Computed values

Compound & Symmetry & Case & Method & Remark & Result \\
\hline
(100) AlN surface & F-43m & 19.7 Å slab, relaxed (1×1) cell, cleaved between planes 1.09 Å apart, N- and Al-terminated faces, Al atom 2.21 Å below the topmost atom of the Al-terminated face & DFT-r2SCAN & may depend on the slab's thickness & atomic displacement along the outward surface normal from the bulk-truncated position -0.01 Å; in-plane shift Δr∥ from the bulk lattice site 0.00 Å; Bader charge 2.40 e; nearest Al–N separation 1.889 Å; on-site magnetic moment m 0.00 Bohr magnetons \\
monoclinic HfO2 & P21/c & Sn-Cu pair (Sn_Hf–Cu_i), charge +2, spin 1/2, about C1 symmetry, nucleus: Hf with 7 O at 2.05 to 2.21 Å, 2.96 Å from the atom with the most spin & DD-PBE0 on HSE06 geometries & - & atomic spin population (Voronoi partitioning) -0.002 electrons \\
reaction Ru(CH2CHCH2)2(cod)* → Ru(CH2CHCH2)(CH2CHCH)(cod)* + H* on Ru(0001) precovered with 7.5 CO per nm² & - & 1.59 nm² cell, cod: 1,5-cyclooctadiene & harmonic transition-state theory on r2SCAN+rVV10//rev-vdW-DF2 & the same calculation in rev-vdW-DF2 missed its lab check on clean surfaces' barriers; any barrier to entering the layer is left out; may be too fast, as any rise to the separated fragments isn't counted & common logarithm of the reaction probability per surface collision from the gas phase at 300 °C, layer blocking not included 0.0 \\
Ta(110) with a terrace Br coverage of 3.3 nm⁻² & - & etch step *TaBr2 + *Br → TaBr3(g) (the Ta is an adatom, and takes Br from the terrace), 1.23 nm² supercell & rev-vdW-DF2//r2SCAN+rVV10 & not checked against measurements; other bonds change too & reaction energy excluding product desorption 0.79 eV \\